breithauptite (NiSb) (No. 194), tin incorporated on the antimony sublattice (SnSb), on 1 of 16 sublattice sites
functional: r2SCAN+SOC
remark: doubtful: it includes the strain energy of another functional's geometry
substitution energy: -0.04 eV

cubic Ba$_2$O$_6$PbZr (No. 225), strontium incorporated on the barium sublattice (SrBa), on 1 of 8 sublattice sites
functional: PET-OMat-S (machine-learned potential)
substitution energy: 0.24 eV